Calculated properties

Measurements on WO3 (P21/c) find a band gap of 2.6 eV (n-type). At the GW (G₀W₀@PBE) level, tetragonal tungsten(VI) oxide [P4/nmm, no. 129] (+2.25% strain along [001], no Poisson relaxation) shows a theoretical band gap of 1.15 eV.
Measurements on Ga0.75Al0.25As (alloy, F-43m) find a band gap of 1.81 eV (film, 300 K, direct, reflectivity). According to PBEsol, Ga$_3$AlAs$_4$ [Amm2, no. 38] (-4.5% [001] uniaxial strain) has a theoretical band gap of 0.34 eV.